crystal  symmetry  case  method  remark  magnetic moment per atom [μB/atom]
rhombohedral Co2Al5  R-3m  -  r2SCAN  -  0.24
tetragonal FeRh3Al2  P4/mmm  (101) face, film thickness 5.6 Å  PBEsol  -  0.69
ReCr2O6  P42/mnm  (100) surface, 6.7 Å film  PBEsol  -  0.65
monoclinic Rb2VSe5  C2  (001) face, film thickness 14.8 Å  PBEsol  not the ground state  0.00
cubic V2WFe  Fm-3m  (110) face, film thickness 6.2 Å  r2SCAN+rVV10  doubtful  0.10
YMn2GeSi  -  slab cut parallel to the (100) plane, with a thickness of about 8 Å  HSE06  -  1.42
orthorhombic chromium selenide bromide (CrSeBr)  Pmmn  ultrathin sheet, 2-layer  LDA  -  1.00
tetragonal samarium oxybromide (SmOBr)  P4/nmm  (100) face, film thickness 5.8 Å  PBEsol  -  1.67